Computed values

With DFT-r2SCAN, we obtain for ordered Mg0.6Hg0.4S0.8Se0.2 [I-4m2, No. 119] a mean atomic volume of 25 Å³/atom. Calculations on O1 Ti2 Zr2 [P4/mmm, No. 123] (+1.6% biaxial strain in the (110) plane, other dimensions held) with LAK yield a calculated band gap E_g of 0.0 eV. Calculations on C4 Si3 [C2/m, No. 12] with DFT-HSE06 yield a calculated E_g^dir of 2.354 eV and a directional harmonic mean hole mass ⟨1/m_h*⟩⁻¹ of 0.439 m_0. With Stillinger-Weber (force field), we obtain for ordered HgS0.25Te0.75 [P-43m, No. 215] a frequency of the lowest Γ-point optical mode (negative values denote imaginary frequencies) of 53.36 cm-1.